Hf₂Ti₂C₃N [R3̄m] (uniaxially strained by -1.5% along [0001]) was studied in DFT-PBE, where its mean density of states in a window of roughly ±0.2 eV centred on E_F equals 0.150 states/eV per atom, its energy difference ΔE with respect to the unstrained lattice equals 3.577 meV atom⁻¹ and its uniaxial tensile stress (negative in compression) equals -6.699 GPa.
TaNb₄CN₄ [Amm2] was studied in optB88-vdW, where its mean density of states in a window of roughly ±0.2 eV centred on E_F equals 0.327 states/eV per atom.
TiVO₄ [Cmmm] (using the HfVO₄ cell parameters) was studied in BLYP, where its mean density of states in a window of roughly ±0.2 eV centred on E_F equals 0.631 states/eV per atom, its spin polarization near the Fermi level equals 100 % and its largest on-site spin moment equals 1.067 μ_B.
A sheet of HfZrSe2Te2 (-2% uniaxial strain along a shortest lattice vector) was studied in DFT-PBE, where its mean density of states in a window of roughly ±0.2 eV centred on E_F equals 0.180 states/eV per atom, its energy difference ΔE with respect to the unstrained lattice equals 2.701 meV atom⁻¹ and its uniaxial membrane stress (negative in compression) equals -0.852 N/m.
NaLiNbO₂ [P3m1] was studied in revTPSS, where its mean density of states in a window of roughly ±0.2 eV centred on E_F equals 0.341 states/eV per atom.
MoRhCo2 [P3m1] was studied in vdW-DF-cx, where its mean density of states in a window of roughly ±0.2 eV centred on E_F equals 1.135 states/eV per atom, its Fermi-surface average of v_F equals 3.183 10⁵ m/s, its spin polarization near the Fermi level equals -18.90 % and its largest on-site spin moment equals 1.552 μ_B.
Within DFT-PBE, GeSiCSn [Pmm2] is found to have a mean density of states in a window of roughly ±0.2 eV centred on E_F of 0.268 states/eV per atom and a Fermi-surface average of v_F of 8.364 10⁵ m/s.
An atomically thin sheet of GeBi₂S₄ (using the GeBi₂Se₄ cell parameters) was studied in DFT-r2SCAN, where its mean density of states in a window of roughly ±0.2 eV centred on E_F equals 0.212 states/eV per atom.
Within DFT-PBE, RuCu [R3̄m] is found to have a mean density of states in a window of roughly ±0.2 eV centred on E_F of 1.189 states/eV per atom and a Fermi-surface average of v_F of 3.827 10⁵ m/s.
Within DFT-PBEsol, CdZn₉ [Amm2] (at a pressure of 2.5 GPa) is found to have a mean density of states in a window of roughly ±0.2 eV centred on E_F of 0.235 states/eV per atom.
Within DFT-PBE, LaAg₂In [Fm3̄m] (+2.25% (110) biaxial strain) is found to have a mean density of states in a window of roughly ±0.2 eV centred on E_F of 0.426 states/eV per atom, a Fermi-surface average of v_F of 5.763 10⁵ m/s, an energy difference ΔE with respect to the unstrained lattice of 6.013 meV atom⁻¹ and an average in-plane stress (tensile positive) of 1.702 GPa.
Sr2TaSnO6 [P4/mmm] (at 4.5 GPa) was studied in rVV10 (remark: doubtful), where its mean density of states in a window of roughly ±0.2 eV centred on E_F equals 0.171 states/eV per atom.
Within DFT-PBE, Zn₄P₂S [P4/mmm] (using the Zn₄As₂S cell parameters) (remark: doubtful) is found to have a mean density of states in a window of roughly ±0.2 eV centred on E_F of 0.322 states/eV per atom.
Within vdW-DF, CsCl-type LaCd [Pm3̄m] is found to have a mean density of states in a window of roughly ±0.2 eV centred on E_F of 1.336 states/eV per atom, a Fermi-surface average of v_F of 3.158 10⁵ m/s and a polycrystalline shear modulus in the Voigt-Reuss-Hill approximation of 20.42 GPa.
PbSiSb₂ [P3m1] (using the PbSiBi₂ cell parameters) was studied in DFT-PBE, where its mean density of states in a window of roughly ±0.2 eV centred on E_F equals 0.285 states/eV per atom and its Fermi-surface average of v_F equals 7.070 10⁵ m/s.
V₂H [C2/m] (+1.5% (001) biaxial strain) was studied in AM05, where its mean density of states in a window of roughly ±0.2 eV centred on E_F equals 0.726 states/eV per atom and its Fermi-surface average of v_F equals 3.324 10⁵ m/s.
Within AM05, NbVN₂ [P3m1] (+1% (0001) biaxial strain) is found to have a mean density of states in a window of roughly ±0.2 eV centred on E_F of 0.405 states/eV per atom.
LiZnAuSn [F4̄3m] (using the LiScAuSn cell parameters) was studied in DFT (LDA), where its mean density of states in a window of roughly ±0.2 eV centred on E_F equals 0.279 states/eV per atom and its Fermi-surface average of v_F equals 9.928 10⁵ m/s.
ScP2S4I [P4/mmm] (at 6 GPa) was studied in DFT-PBEsol, where its mean density of states in a window of roughly ±0.2 eV centred on E_F equals 0.267 states/eV per atom.
AlSbP2Cl2 [P2/m] was studied in DFT-PBE (remark: doubtful), where its mean density of states in a window of roughly ±0.2 eV centred on E_F equals 0.275 states/eV per atom.
Within DFT-PBE, PtReSe₄ [P3m1] (at a pressure of 0.5 GPa) is found to have a mean density of states in a window of roughly ±0.2 eV centred on E_F of 0.539 states/eV per atom, a spin polarization near the Fermi level of 79.38 % and a largest on-site spin moment of 0.805 μ_B.
Au₂VCS [P6̄m2] (using the Tl₂VCS cell parameters) was studied in DFT (LDA), where its mean density of states in a window of roughly ±0.2 eV centred on E_F equals 0.869 states/eV per atom.
Within DFT-PBEsol, CuBiS₂ [P3m1] (at a pressure of 6 GPa) is found to have a mean density of states in a window of roughly ±0.2 eV centred on E_F of 0.568 states/eV per atom and a Fermi-surface average of v_F of 4.371 10⁵ m/s.
Within r2SCAN+rVV10, AlBNP [P3m1] is found to have a mean density of states in a window of roughly ±0.2 eV centred on E_F of 0.190 states/eV per atom.
NaCl-type ErS (uniaxially strained by -1.2% along [001]) was studied in DFT-PBE (remark: not the ground state), where its mean density of states in a window of roughly ±0.2 eV centred on E_F equals 3.576 states/eV per atom, its Fermi-surface average of v_F equals 0.612 10⁵ m/s, its spin polarization near the Fermi level equals -94.25 %, its largest on-site spin moment equals 2.306 μ_B, its energy difference ΔE with respect to the unstrained lattice equals 1.981 meV atom⁻¹ and its uniaxial tensile stress (negative in compression) equals -2.353 GPa.
TiSiCSn [Pmm2] was studied in DFT-PBEsol, where its mean density of states in a window of roughly ±0.2 eV centred on E_F equals 0.701 states/eV per atom, its Fermi-surface average of v_F equals 2.559 10⁵ m/s, its spin polarization near the Fermi level equals 6.19 % and its largest on-site spin moment equals 0.702 μ_B.
Within DFT-r2SCAN, PbSn [P63/mmc] is found to have a mean density of states in a window of roughly ±0.2 eV centred on E_F of 0.504 states/eV per atom and a Fermi-surface average of v_F of 10.44 10⁵ m/s.
Within DFT-PBE, ZrTa [P-3m1] is found to have a mean density of states in a window of roughly ±0.2 eV centred on E_F of 1.461 states/eV per atom and a Fermi-surface average of v_F of 3.006 10⁵ m/s.
Within revPBE, AgCu₂Au [P3m1] is found to have a mean density of states in a window of roughly ±0.2 eV centred on E_F of 0.301 states/eV per atom and a Fermi-surface average of v_F of 11.12 10⁵ m/s.
TaMoSe2Te2 [P-6m2] was studied in DFT (LDA), where its mean density of states in a window of roughly ±0.2 eV centred on E_F equals 0.569 states/eV per atom.
Within AM05, simple cubic Sn (remark: doubtful) is found to have a mean density of states in a window of roughly ±0.2 eV centred on E_F of 0.570 states/eV per atom and a Fermi-surface average of v_F of 13.48 10⁵ m/s.
Within DFT-PBEsol, beta-CoAl is found to have a mean density of states in a window of roughly ±0.2 eV centred on E_F of 0.417 states/eV per atom and a Fermi-surface average of v_F of 3.270 10⁵ m/s.